Calculated properties

rev-vdW-DF2 predicts that Al(CH3)3 adsorbed on the CH2CHCH2-precovered (3.3 nm⁻²), Al/Co-terminated CoAl(110) surface (0.91 nm² surface supercell) has a shortest Al–Co bond length between adsorbate and surface of 2.43 Å, a nearest-neighbour distance from adsorbate Al to surface Al of 2.98 Å, a shortest C–Co bond length between adsorbate and surface of 2.08 Å, a longest aluminum-carbon bond length in the adsorbate of 2.27 Å and a d(Al–H) in the adsorbate of 1.94 Å.